Sc2Mg3Hf2 (Cmmm) | r2SCAN | unscreened plasma energy of free electrons: 2.76 eV | least unscreened plasma energy over polarisations: 1.95 eV | lowest plasmon: 13.54 eV | plasmonic quality −ε1/ε2 at 633 nm: 0.45 | sunlight absorbed by an opaque piece: 36 % | daylight through a 10 nm film: 22 %
RhZnIn (Cmcm) | r2SCAN | unscreened plasma energy of free electrons: 5.57 eV | least unscreened plasma energy over polarisations: 3.82 eV | lowest plasmon: 13.46 eV | plasmonic quality −ε1/ε2 at 633 nm: 0.35 | sunlight absorbed by an opaque piece: 41 % | daylight through a 10 nm film: 46 %
LiY2Ti2O5S2 (Immm) | r2SCAN | unscreened plasma energy of free electrons: 1.95 eV | least unscreened plasma energy over polarisations: 0.27 eV | lowest plasmon: 1.19 eV | interband onset: 2.99 eV | width of clear window above plasmon: 1.80 eV | sunlight absorbed by an opaque piece: 79 %
ZrNbC2 (R-3m) | r2SCAN | unscreened plasma energy of free electrons: 5.69 eV | least unscreened plasma energy over polarisations: 5.57 eV | lowest plasmon: 17.10 eV | sunlight absorbed by an opaque piece: 48 % | daylight through a 10 nm film: 49 % | width of hyperbolic range: 0.00 eV
La2Ag (I4/mcm) | r2SCAN | unscreened plasma energy of free electrons: 3.35 eV | least unscreened plasma energy over polarisations: 3.08 eV | lowest plasmon: 9.65 eV | plasmonic quality −ε1/ε2 at 633 nm: 0.82 | sunlight absorbed by an opaque piece: 29 % | daylight through a 10 nm film: 26 %
Hf2Fe3Ir (P63/mmc) | r2SCAN | unscreened plasma energy of free electrons: 3.03 eV | lowest plasmon: 18.78 eV | plasmonic quality −ε1/ε2 at 633 nm: 0.05 | sunlight absorbed by an opaque piece: 38 % | daylight through a 10 nm film: 17 % | width of hyperbolic range: 0.00 eV
SnTaS4 (C2/m) | r2SCAN+rVV10 | unscreened plasma energy of free electrons: 3.03 eV | least unscreened plasma energy over polarisations: 0.96 eV | lowest plasmon: 19.61 eV | sunlight absorbed by an opaque piece: 64 % | daylight through a 10 nm film: 51 % | width of hyperbolic range: 0.45 eV
Li2YTl (Fm-3m) | r2SCAN | unscreened plasma energy of free electrons: 1.90 eV | lowest plasmon: 8.75 eV | sunlight absorbed by an opaque piece: 52 % | daylight through a 10 nm film: 26 % | mean interband ε2 from 800 to 2500 nm: 19